Compound & Symmetry & System & Functional & Calculated minimum direct band gap [eV] \\
\hline
ScGaAl$_{2}$O$_{6}$ & No. 164 & - & HSE06 & 5.207 \\
In$_{5}$NP$_{3}$As(010) surface & No. 8 & slab thickness = 6.1 Å & HISS & 1.885 \\